Simulation summary

BiB$_{3}$O$_{6}$ (bismuth triborate) in C2 by HSE06 hybrid DFT → computed least direct gap 5.84 eV